Simulation summary

Crystal, Space group, System, Theory, Result
In5AlP6, Pmm2, -, PET-OMat-S (machine-learned potential), θD from the mean sound velocity 314.9 K
YLuCl6, "C2, #5", "2D form, thickness 1 layer", PBE+D3(BJ), E_form -2.4 eV per atom